DFT results

| crystal | space group | functional | dNN(Pu–Br) [angstrom] | dNN(Pu–I) [angstrom] | dNN(Rb–Br) [angstrom] |
|---|---|---|---|---|---|
| Rb2PuI2Br4 | No. 12 | r2SCAN+U | 2.76 | 3.01 | 3.57 |